Computed values

| formula | symmetry | case | functional | remark | result |
|---|---|---|---|---|---|
| adlayer of RhCp on Rh(111) | - | in-plane cell area 1.57 nm² | rev-vdW-DF2 | - | work function (3.2 per nm²) 3.75 eV; mean Bader charge per adsorbate (3.2 per nm²) 0.09 e; work function (3.8 per nm²) 3.50 eV; mean Bader charge per adsorbate (3.8 per nm²) 0.06 e; work function (4.5 per nm²) 3.50 eV; mean Bader charge per adsorbate (4.5 per nm²) 0.04 e |
| initially bare Al(100), after adsorbing 3.1 F per nm² | - | 1.27 nm² cell | r2SCAN+rVV10 | a rebuilt layer, which a real surface needn't reach; this method missed its lab check on level shifts | work function 4.58 eV; change in work function from the unmodified surface 0.16 eV |
| (100) facet of δ-Ni₂Si (b < a < c setting), Ni-terminated, with adsorbed OH | - | in-plane cell area 1.05 nm² | rev-vdW-DF2 | - | work function (1.0 per nm²) 4.76 eV; mean Bader charge per adsorbate (1.0 per nm²) -0.74 e; work function (3.8 per nm²) 4.33 eV; mean Bader charge per adsorbate (3.8 per nm²) -0.74 e; work function (5.7 per nm²) 4.15 eV; mean Bader charge per adsorbate (5.7 per nm²) -0.74 e |
| cubic Co1 Si2 | Fm3̄m | free-standing (111) slab, 0.61 nm thick,, slab of 6 atomic layers cleaved to leave Si 0.77 Å above the underlying Co plane on each face, upper face carrying an ordered array of 8.2 Cl adatoms per nm² | PBEsol on rescaled r2SCAN geometries | this method missed its lab check on elements' work functions | work function (mean of the top and bottom faces) 4.89 eV |
| OH adlayer on the Mo(110) surface | - | in-plane cell area 1.12 nm² | rev-vdW-DF2 | - | work function (8.0 per nm²) 3.37 eV; mean Bader charge per adsorbate (8.0 per nm²) -0.62 e; work function (10.7 per nm²) 3.94 eV; mean Bader charge per adsorbate (10.7 per nm²) -0.59 e; work function (14.3 per nm²) 3.70 eV; mean Bader charge per adsorbate (14.3 per nm²) -0.58 e |
| cubic Al1 Co1 | Pm3̄m | free-standing [110] NW (diameter 1.31 nm), wire stoichiometry Al₂₄Co₂₄, 48 atoms in the 1D unit cell | RPBE on rescaled PBEsol geometries | this method missed its lab check on elements' work functions | work function 4.21 eV |
| layer of SiF adsorbed on the silicon-terminated (210) face of TiSi (indexed with b < c < a) | - | in-plane cell area 0.97 nm² | rev-vdW-DF2 | lies above a mixture of thinner and denser layers in rev-vdW-DF2 | work function (4.1 per nm²) 5.83 eV; mean Bader charge per adsorbate (4.1 per nm²) -0.27 e |
| fully strained (unrelaxed in-plane) epitaxial Fe layer on Pd(111) | - | θ = 1 ML | r2SCAN+rVV10 | the slab's magnetism may be an artefact | work function 4.63 eV; shortest distance from the first layer to substrate Pd 2.57 Å; Bader charge per atom of the first layer 0.29 e; magnitude of the top layer's Hirshfeld spin moment per atom 3.19 μB; top layer's d-band centre relative to the Fermi level -1.46 eV |
| TiN(111), with a full layer of O in the places of the next N, after adsorbing 12.9 F per nm² | - | 0.93 nm² cell | rev-vdW-DF2//r2SCAN+rVV10 | a rebuilt layer, which a real surface needn't reach | work function 6.87 eV; change in work function from the unmodified surface 1.06 eV |
| fully strained (unrelaxed in-plane) epitaxial Co layer on Pt(110) | - | θ = 1 ML | r2SCAN+rVV10 | the slab's magnetism may be an artefact | work function 4.40 eV; shortest distance from the first layer to substrate Pt 2.50 Å; Bader charge per atom of the first layer 0.56 e; magnitude of the top layer's Hirshfeld spin moment per atom 2.30 μB; top layer's d-band centre relative to the Fermi level -1.77 eV |
| coherently strained Pd film on bare TaC(100) | - | θ = 1 ML | r2SCAN+rVV10 | - | work function 4.24 eV; shortest distance from the first layer to substrate C 1.99 Å; Bader charge per atom of the first layer -0.20 e; magnitude of the top layer's Hirshfeld spin moment per atom 0.00 μB; top layer's d-band centre relative to the Fermi level -2.23 eV |
| N(CH₃)₂-covered Si-terminated ZrSi₂(021) (c < a < b setting) | - | in-plane cell area 0.92 nm² | rev-vdW-DF2 | - | work function (1.1 per nm²) 4.26 eV; mean Bader charge per adsorbate (1.1 per nm²) -0.77 e; work function (2.2 per nm²) 3.77 eV; mean Bader charge per adsorbate (2.2 per nm²) -0.77 e; work function (3.3 per nm²) 3.54 eV; mean Bader charge per adsorbate (3.3 per nm²) -0.76 e |
| AlCl adlayer on the Ni(111) surface | - | in-plane cell area 0.85 nm² | rev-vdW-DF2 | - | work function (1.2 per nm²) 5.59 eV; mean Bader charge per adsorbate (1.2 per nm²) 1.00 e; work function (3.5 per nm²) 4.66 eV; mean Bader charge per adsorbate (3.5 per nm²) 0.96 e; work function (4.7 per nm²) 4.95 eV; mean Bader charge per adsorbate (4.7 per nm²) 0.98 e |
| tetragonal As1 Ta1 | I4₁md | free-standing (100) slab, 0.52 nm thick,, 3 monolayers | PBEsol on rescaled r2SCAN geometries | this method missed its lab check on elements' work functions | work function 4.71 eV |
| fully strained (unrelaxed in-plane) epitaxial Ta layer on Rh(100) | - | 2 monolayers | r2SCAN+rVV10 | - | work function 5.16 eV; shortest distance from the first layer to substrate Rh 2.80 Å; Bader charge per atom of the first layer 0.62 e; magnitude of the top layer's Hirshfeld spin moment per atom 0.00 μB; top layer's d-band centre relative to the Fermi level 1.16 eV |
| fully strained (unrelaxed in-plane) epitaxial Ru layer on Ti(0001) | - | 2 monolayers | r2SCAN+rVV10 | the slab's magnetism may be an artefact | work function 4.88 eV; shortest distance from the first layer to substrate Ti 2.50 Å; magnitude of the top layer's Hirshfeld spin moment per atom 0.00 μB; top layer's d-band centre relative to the Fermi level -1.25 eV |